When MoCp2Cl2 adsorbed on Mo(110) precovered with 5.7 CH3 per nm² (1.75 nm² cell) is calculated with RPBE//rev-vdW-DF2 (remark: the same calculation in rev-vdW-DF2 missed its lab check on clean surfaces; an adsorbed state may be short-lived), the adsorption energy (negative values indicate binding) is 1.39 eV.
When NF3 on GaN(0001) with the top Ga atoms 75% NH2- and 25% NH3-covered (coverage 0.95 per nm², intact) is calculated with r²SCAN+rVV10 (remark: not checked against measurements; the slab has an unscreened polarization field), the E_ads (negative for stable adsorption) is -0.20 eV.
We ran RPBE//rev-vdW-DF2 on adsorbed SiH3N(CH3)2 on the Si-terminated (111) surface of C54-phase TiSi2 at a C6H6 precoverage of 1.7 nm⁻² (1.82 nm² cell) (remark: the same calculation in rev-vdW-DF2 missed its lab check on clean surfaces) and found that its adsorption energy (negative values indicate binding) is -0.03 eV.
We ran HSE06-D3//r²SCAN+rVV10 on CHF3 adsorbate on a hydroxylated In2O3(111) surface (bixbyite structure) with a bridging OH coverage of 3.4 per nm² (coverage 0.56 per nm², intact) (remark: not checked against measurements) and found that its E_ads (negative for stable adsorption) is -0.47 eV.
We ran rev-vdW-DF2 on atomic Cl adsorbed on Ni/Si-terminated NiSi(111) precovered with 7.8 Ni per nm² (1.16 nm² cell) (remark: this method missed its lab check on clean surfaces) and found that its adsorption energy (negative values indicate binding) is -3.94 eV and its change in adsorption energy relative to the clean surface (positive = weaker binding) is -0.11 eV.
When SiMe2(NMe2)2 adsorbed on bare Cu(100) (coverage 0.99 per nm², intact) is calculated with rev-vdW-DF2 (remark: the same calculation in r2SCAN+rVV10 missed its lab check), the E_ads (negative for stable adsorption) is -1.01 eV.
We ran rev-vdW-DF2//r²SCAN+rVV10 on NH2 adsorbed on hydroxylated α-Al2O3(1-102), with 4.1 terminal OH and 4.1 bridging OH per nm² (coverage 0.82 per nm², intact) (remark: not checked against measurements) and found that its E_ads (negative for stable adsorption) is -1.69 eV.
We ran r²SCAN+rVV10//rev-vdW-DF2 on RuCp2 adsorbed on Ru(0001) precovered with 3.8 CO per nm² (1.59 nm² cell) (remark: the same calculation in rev-vdW-DF2 missed its lab check on clean surfaces) and found that its adsorption energy (negative values indicate binding) is -1.79 eV and its change in adsorption energy relative to the clean surface (positive = weaker binding) is -0.35 eV.
We ran r²SCAN+rVV10 on Cr(CO)6 adsorbate on a bare m-HfO2(-111) slab (coverage 0.76 per nm², intact) (remark: not checked against measurements) and found that its E_ads (negative for stable adsorption) is -1.58 eV.
When a HF adsorbate on Si-terminated Mo3Si(110) bearing 17.7 F atoms nm⁻² (1.35 nm² cell) is calculated with r²SCAN+rVV10//rev-vdW-DF2 (remark: the same calculation in rev-vdW-DF2 missed its lab check on clean surfaces; the surface itself rearranges), the adsorption energy (negative values indicate binding) is -0.22 eV and the change in adsorption energy relative to the clean surface (positive = weaker binding) is 0.09 eV.
When Al(N(CH3)2)2(EtCp) adsorbed on Al-terminated NiAl(100) is calculated with optB88-vdW//rev-vdW-DF2 (remark: the same calculation in rev-vdW-DF2 missed its lab check; an adsorbate's ring lies on the surface, and has nearly left its metal; some starts fell apart, so it may be short-lived), the adsorption energy (negative values indicate binding) is -4.38 eV and the ΔE_f [Al(s), CH4(g), NH3(g), H2(g) reference] is 5.61 eV.
When SiH2Cl2 on Si-terminated TaSi2(10-12) with 7.9 preadsorbed CH3O per nm² (1.53 nm² cell) is calculated with r²SCAN+rVV10//rev-vdW-DF2 (remark: the same calculation in rev-vdW-DF2 missed its lab check on clean surfaces; the surface itself rearranges; the layer rearranges into a lower form than its reference; an adsorbed state may be short-lived; it may split as it lands; the layer has a lower arrangement that the search missed; the search may have missed a lower arrangement of the layer; may include a further rebuilding of the surface), the adsorption energy (negative values indicate binding) is -0.35 eV.
We ran ωB97M-V//r²SCAN+rVV10 on ZrCl4 adsorption on fluorinated rutile-phase GeO2(110) (5.6 F_t and 5.6 F_br per nm²) (coverage 0.93 per nm², intact) (remark: not checked against measurements; depends on the slab's thickness) and found that its E_ads (negative for stable adsorption) is -0.63 eV.
When BH3 on the hfac-covered Ir(111) surface (1.9 hfac nm⁻²) (1.61 nm² cell, hfac: hexafluoroacetylacetonate) is calculated with RPBE//rev-vdW-DF2 (remark: the same calculation in rev-vdW-DF2 missed its lab check on clean surfaces), the adsorption energy (negative values indicate binding) is -1.91 eV.
When Al(Me-amd)(N(CH3)2)2 on the mixed Al/Ru termination of RuAl(110) (Me-amd: N,N'-dimethylacetamidinate) is calculated with optB88-vdW//rev-vdW-DF2 (remark: the same calculation in rev-vdW-DF2 missed its lab check), the adsorption energy (negative values indicate binding) is -2.65 eV and the ΔE_f [Al(s), CH4(g), NH3(g), H2(g) reference] is 3.66 eV.
We ran rev-vdW-DF2 on adsorbed NH3 on Rh(211) with preadsorbed CH2CHCH2 at 2.8 per nm² (1.07 nm² cell) (remark: this method missed its lab check on clean surfaces) and found that its adsorption energy (negative values indicate binding) is -0.88 eV and its change in adsorption energy relative to the clean surface (positive = weaker binding) is 0.33 eV.